Calculated properties

r²SCAN gives strontium-site indium (9-fold site) in Sr₄Ti₃O₁₀ [I4/mmm] (x_In = 25%) (remark: doubtful: the result may have an error that comes from the set-up or the analysis) a mean distance from the doped site to its 9 nearest neighbours of 2.728 Å.